Ni2Cu3Al3 [C2/m], (010)-plane biaxial strain: +1.5% by LDA -> near-Fermi-level density of states (DOS, window half-width ≈ 0.2 eV) 0.326 states/eV per atom, E_strain 3.638 meV/atom, average in-plane stress (σxx + σyy)/2 (tensile > 0) 2.902 GPa
SnSiGe2 [P3m1] by WC -> near-Fermi-level density of states (DOS, window half-width ≈ 0.2 eV) 0.063 states/eV per atom
SrMn2BiO6 [I4mm], -3.6% uniaxial strain along [100] by r2SCAN -> near-Fermi-level density of states (DOS, window half-width ≈ 0.2 eV) 0.111 states/eV per atom, spin polarisation of the electronic states near the Fermi level 100 %, highest spin moment of any atom 2.969 μB, E_strain 12.21 meV/atom, stress along the uniaxial loading direction (positive for tension) -9.711 GPa
Co2PtNi [Cmmm] by LDA -> near-Fermi-level density of states (DOS, window half-width ≈ 0.2 eV) 1.136 states/eV per atom, average band velocity magnitude at EF 3.199 10⁵ m/s, spin polarisation of the electronic states near the Fermi level -66.95 %, highest spin moment of any atom 1.715 μB
TiScO3 [R3c], using the TiInO3 cell parameters by LDA -> near-Fermi-level density of states (DOS, window half-width ≈ 0.2 eV) 0.532 states/eV per atom, spin polarisation of the electronic states near the Fermi level 2.44 %, highest spin moment of any atom 0.544 μB
NbRuIrCo [Pmmm] by LDA -> near-Fermi-level density of states (DOS, window half-width ≈ 0.2 eV) 0.839 states/eV per atom, average band velocity magnitude at EF 4.160 10⁵ m/s
Ba2TiNbO6 [P4/mmm], (001)-plane biaxial strain: -2% by PBE -> near-Fermi-level density of states (DOS, window half-width ≈ 0.2 eV) 0.205 states/eV per atom, E_strain 12.57 meV/atom, average in-plane stress (σxx + σyy)/2 (tensile > 0) -7.533 GPa
MnCoPt3Ni3 [P-4m2], -2.25% biaxial strain in (001), no Poisson relaxation by WC -> near-Fermi-level density of states (DOS, window half-width ≈ 0.2 eV) 1.299 states/eV per atom, highest spin moment of any atom 2.849 μB